First-principles data

## cubic ruthenium aluminide [No. 221], unsupported (111) film with a thickness of 0.43 nm, made, 5 atomic layers thick, Al-terminated top and bottom, current in the [1-21] direction at 300 K
r²SCAN results
remark: not checked against measurements; magnetic here, unlike the bulk, perhaps spuriously; functionals differ widely on its moments
ballistic conductance divided by width (Gb/W): 5.25 G₀/nm
Sharvin conductance per unit cross section GSh/A: 0.944 ×10¹⁵ S/m²
ratio of ballistic conductance per cross-sectional area to that of the bulk: 0.691
electrical conductivity normalized to the bulk value for the same constant relaxation time: 0.462
relative contribution of the majority spin channel to the total ballistic conductance: 55 %

## cubic scandium trialuminide [No. 221], unsupported (110) film with a thickness of 1.3 nm, made, 9 atomic layers thick, Al-terminated top and bottom, current in the [1-10] direction at 300 K
PBEsol on rescaled r2SCAN geometries results
remark: not checked against measurements
ballistic-limit G/W (chemical potential shift Δμ = -0.2 eV): 7.27 G₀/nm
ballistic-limit G/W (chemical potential shift Δμ = -0.1 eV): 8.09 G₀/nm
ballistic-limit G/W (chemical potential shift Δμ = +0.1 eV): 7.02 G₀/nm
ballistic-limit G/W (chemical potential shift Δμ = +0.2 eV): 7.02 G₀/nm

## cubic rhodium metal [No. 225], unsupported (111) film with a thickness of 2.2 nm, made, d = 10 ML, current parallel to [10-1], T = 300 K
RPBE on rescaled r2SCAN geometries results
remark: not checked against measurements; functionals differ widely on its moments
ballistic conductance divided by width (Gb/W): 52.3 G₀/nm
Sharvin conductance per unit cross section GSh/A: 1.82 ×10¹⁵ S/m²
ratio of ballistic conductance per cross-sectional area to that of the bulk: 0.805
electrical conductivity normalized to the bulk value for the same constant relaxation time: 0.647

## cubic rhodium aluminide [No. 221], unsupported (111) film with a thickness of 1.12 nm, made, 13 atomic layers thick, Al-terminated top and bottom, current in the [1-21] direction at 300 K
PBEsol on rescaled r2SCAN geometries results
remark: not checked against measurements
ballistic conductance divided by width (Gb/W): 8.43 G₀/nm
Sharvin conductance per unit cross section GSh/A: 0.586 ×10¹⁵ S/m²
ratio of ballistic conductance per cross-sectional area to that of the bulk: 1.34
electrical conductivity normalized to the bulk value for the same constant relaxation time: 0.933

## cubic IrAl [No. 221], unsupported (111) film with a thickness of 1.12 nm, made, 13 atomic layers thick, Al-terminated top and bottom, current in the [1-21] direction at 300 K
PBEsol + non-self-consistent spin-orbit coupling on rescaled r2SCAN geometries results
remark: not checked against measurements
ballistic-limit G/W (chemical potential shift Δμ = -0.2 eV): 8.29 G₀/nm
ballistic-limit G/W (chemical potential shift Δμ = -0.1 eV): 7.71 G₀/nm
ballistic-limit G/W (chemical potential shift Δμ = +0.1 eV): 7.44 G₀/nm
ballistic-limit G/W (chemical potential shift Δμ = +0.2 eV): 6.63 G₀/nm

## tetragonal tungsten disilicide [No. 139], unsupported (110) film with a thickness of 0.68 nm, made, thickness: 3 atomic layers, top-side adsorbate: ordered F at 5.6 atoms/nm², temperature: 300 K, transport direction: [1-1-1]
PBEsol on rescaled r2SCAN geometries results
remark: not checked against measurements
ballistic-limit G/W (chemical potential shift Δμ = -0.2 eV): 3.51 G₀/nm
ballistic-limit G/W (chemical potential shift Δμ = -0.1 eV): 5.20 G₀/nm
ballistic-limit G/W (chemical potential shift Δμ = +0.1 eV): 4.70 G₀/nm
ballistic-limit G/W (chemical potential shift Δμ = +0.2 eV): 4.05 G₀/nm

## MoP [P-6m2], free-standing 0.48 nm thick (0001) film, 3 atomic layers, both faces P-terminated, 300 K, current along [11-20]
PBEsol + non-self-consistent spin-orbit coupling on rescaled r2SCAN geometries results
remark: not checked against measurements; a lower magnetic state may have been missed
ballistic conductance divided by width (Gb/W): 6.91 G₀/nm
Sharvin conductance per unit cross section GSh/A: 1.13 ×10¹⁵ S/m²
ratio of ballistic conductance per cross-sectional area to that of the bulk: 1.80
electrical conductivity normalized to the bulk value for the same constant relaxation time: 0.993

## cubic copper [No. 225], unsupported (100) film with a thickness of 1.07 nm, made, thickness: 6 atomic layers, top-side adsorbate: ordered H at 7.8 atoms/nm², temperature: 300 K, transport direction: [011]
RPBE on rescaled r2SCAN geometries results
remark: not checked against measurements
ballistic conductance divided by width (Gb/W): 9.81 G₀/nm
Sharvin conductance per unit cross section GSh/A: 0.690 ×10¹⁵ S/m²
ratio of ballistic conductance per cross-sectional area to that of the bulk: 0.617
electrical conductivity normalized to the bulk value for the same constant relaxation time: 0.443
ballistic conductance normalized to the clean-film value in the same crystallographic direction: 0.629

## cubic iridium [No. 225], unsupported (110) film with a thickness of 1.36 nm, made, d = 10 ML, current parallel to [001], T = 300 K
PBEsol on rescaled r2SCAN geometries results
remark: not checked against measurements
ballistic-limit G/W (chemical potential shift Δμ = -0.2 eV): 19.6 G₀/nm
ballistic-limit G/W (chemical potential shift Δμ = -0.1 eV): 20.5 G₀/nm
ballistic-limit G/W (chemical potential shift Δμ = +0.1 eV): 21.0 G₀/nm
ballistic-limit G/W (chemical potential shift Δμ = +0.2 eV): 22.1 G₀/nm

## orthorhombic titanium disilicide [No. 70], unsupported (001) film with a thickness of 0.64 nm, made, a < b < c setting, 3 atomic layers thick, ordered O adlayer on the top surface at 5.1 atoms/nm², T = 300 K, transport along [100]
r²SCAN results
remark: not checked against measurements
ballistic conductance divided by width (Gb/W): 2.65 G₀/nm
Sharvin conductance per unit cross section GSh/A: 0.321 ×10¹⁵ S/m²
ratio of ballistic conductance per cross-sectional area to that of the bulk: 0.480
electrical conductivity normalized to the bulk value for the same constant relaxation time: 0.220
ballistic conductance normalized to the clean-film value in the same crystallographic direction: 0.522

## tetragonal molybdenum disilicide [No. 139], unsupported (001) film with a thickness of 0.78 nm, made, 6-atomic-layer slab, both surfaces Si-terminated, unrelaxed spacing of 1.29 Å to the subsurface Mo layer, ordered F adlayer (9.7 atoms/nm²) on the top surface, T = 300 K, transport along [010]
PBEsol on rescaled r2SCAN geometries results
remark: not checked against measurements
ballistic conductance divided by width (Gb/W): 5.98 G₀/nm
Sharvin conductance per unit cross section GSh/A: 0.594 ×10¹⁵ S/m²
ratio of ballistic conductance per cross-sectional area to that of the bulk: 5.04
electrical conductivity normalized to the bulk value for the same constant relaxation time: 3.22

## NiSi2 [Fm-3m], free-standing 0.76 nm thick (110) film, 4 atomic layers, 300 K, current along [1-10]
r²SCAN results
remark: not checked against measurements
ballistic-limit G/W (chemical potential shift Δμ = -0.2 eV): 3.61 G₀/nm
ballistic-limit G/W (chemical potential shift Δμ = -0.1 eV): 4.00 G₀/nm
ballistic-limit G/W (chemical potential shift Δμ = +0.1 eV): 5.16 G₀/nm
ballistic-limit G/W (chemical potential shift Δμ = +0.2 eV): 5.32 G₀/nm